Within PBEsol, Ru7Rh2Pt (P-6m2) is found to have a c33 of 611.2 GPa, a c44 of 125.2 GPa and a ν (Hill average) of 0.287.